Computed values

When a surface Si atom (bonded to 3 N, and to C of the adsorbate; 0.2 Å below the adsorbate-free surface's top heavy atom) beside intact adsorbed Pt(MeCp)Me3 on bare β-Si3N4 (0001) surface (θ = 0.67 nm⁻²) is calculated with r2SCAN+rVV10 (remark: the surface is metastable, as it has a lower form; partly dissociated, with a bond stretched by over 18%; at best metastable, as a reacted form is lower), the min. Si-N bond distance is 1.68 Å, the longest Si–N bond is 1.81 Å and the surface–adsorbate Si–C bond length is 1.89 Å.